Q: What does DFT-r2SCAN give for the palladium bismuth telluride Pd8BiTe2 in C2/m?
A: The mean atomic volume is 17.6 Å^3/atom.

Task: estimate the DFT-r2SCAN result for HfTiFe2Rh2Al2 in P-4m2.
Answer: mean atomic volume 13.7 Å^3/atom